Calculated properties

compound, space group, method, calculated band-gap energy [eV]
KAgCl2, R-3m, r2SCAN+rVV10, 3.09